{"formula": "MgSSe₂TeZn₃", "sg": "No. 8", "xc": "GGA-PBEsol", "remark": "without LO-TO splitting", "ω_max(Γ) [cm^-1]": 331}
{"formula": "As₄Ga₅N", "sg": "No. 160", "xc": "GGA-PBEsol", "V/N [Å^3/atom]": 20.3}
{"formula": "NV₂Zr", "sg": "No. 129", "case": "lattice fixed to that of ZrTa₂N", "xc": "GGA-PBEsol", "calculated VBM–CBM gap [eV]": 0.00}
{"formula": "SrTiNb2O8", "sg": "C2/m", "xc": "r²SCAN", "ΔHf [eV per atom]": -3.04}
{"formula": "Cr2InGaO6", "sg": "Pm", "xc": "WC", "D(E) averaged from about 0.2 eV below to about 0.2 eV above EF [states/eV per atom]": 0.086, "spin polarization around the Fermi energy [%]": 91.87, "max. atomic spin moment ms [μB]": 2.838}
{"formula": "AgAuInZn", "sg": "No. 216", "xc": "rMGGAC", "calculated VBM–CBM gap [eV]": 0.00}
{"formula": "LiY2AuO2Te2", "sg": "P-4m2", "case": "on the lattice of LiLa2AuO2Te2", "xc": "LDA", "calculated smallest valence-to-conduction band gap at the same k-point [eV]": 1.045}
{"formula": "GaHf₄N₂Sn", "sg": "No. 187", "xc": "GGA-PBEsol", "V/N [Å^3/atom]": 15.7}
{"formula": "Cu2CdSnSe3Te", "sg": "Cm", "case": "-0.5% biaxial strain in the (010) plane", "xc": "GGA-PBEsol", "V/N [Å^3/atom]": 25.2}
{"formula": "YAgSe2", "sg": "P-3m1", "xc": "r²SCAN", "direction-averaged hole mass mh (harmonic mean) [m_0]": 0.349}
{"formula": "MgIn2SiO6", "sg": "R-3", "xc": "AM05", "average ε∞": 4.295, "orientationally averaged refractive index in the long-wavelength limit": 2.072, "optical birefringence (extraordinary minus ordinary)": -0.056}
{"formula": "CuNiTi₄", "sg": "No. 123", "xc": "PET-OMat-S (machine-learned potential)", "c44 [GPa]": 82.22, "Poisson's ratio from the Hill-averaged bulk and shear moduli": 0.317, "polycrystalline longitudinal sound velocity [km/s]": 5.861, "polycrystalline transverse sound velocity [km/s]": 3.033, "elastic-constant Debye temperature TD [K]": 409.5}
{"formula": "Hg₃Se₄Te₂Zn₃", "sg": "No. 8", "xc": "Stillinger-Weber (force field)", "minimum optical phonon frequency ω_min at the Γ point (imaginary modes negative) [cm^-1]": 49.00}
{"formula": "AgAsCl₆Cs", "sg": "No. 5", "xc": "GGA-PBEsol", "V/N [Å^3/atom]": 32.6}
{"formula": "Cl₆HfHg", "sg": "No. 148", "case": "uniaxial strain ε = +4.5% along [0001]", "xc": "GGA-PBEsol", "remark": "without LO-TO splitting", "ω_max(Γ) [cm^-1]": 331}
{"formula": "Pb2Cd2S3Te", "sg": "Pm", "xc": "LDA", "remark": "doubtful: it includes the strain energy of another functional's geometry", "ΔHf [eV per atom]": -0.43}